We ran r2SCAN meta-GGA on hexagonal Zr3Hf3GeSi2 [P-62m, no. 189] and found that its atomic volume is 19.5 Å^3/atom.
When GaPdMn2N [P4/mmm] is calculated with MS-PBEl (remark: not the ground state; doubtful: it relaxed to a cell whose proportions differ from the given one's by over 8%), the atomic volume is 13.0 Å^3/atom.
When tetragonal K2SnH5F [I4mm, no. 107] is calculated with DFT-LDA, the atomic volume is 13.7 Å^3/atom.
We ran PET-MAD-S 1.6 (machine-learned potential) on orthorhombic barium bismuth sulfide BaBi2S4 [Cmcm, no. 63] and found that its atomic volume is 27.7 Å^3/atom.